1. cubic ZnSe, carbon substitutional on zinc: HSE06 d_min(C–Se), q = -2 1.79 angstrom, Δr(C) from the lattice site, q = -2 2.84 angstrom
2. rock-salt PbSe [Fm-3m], C on Pb's site: HSE06 d_min(C–Se), q = +2 1.85 angstrom, Δr(C) from the lattice site, q = +2 1.44 angstrom, d_min(C–Se), q = +1 1.89 angstrom, Δr(C) from the lattice site, q = +1 1.26 angstrom
3. MgZnSe₂ [P4̄m2], carbon substitutional on magnesium, ordered alloy: r²SCAN+rVV10 d_min(C–Se), q = +2 2.05 angstrom, Δr(C) from the lattice site, q = +2 0.02 angstrom, d_min(C–Se), q = +1 1.96 angstrom, Δr(C) from the lattice site, q = +1 0.50 angstrom, d_min(C–Se), q = 0 1.71 angstrom, Δr(C) from the lattice site, q = 0 2.61 angstrom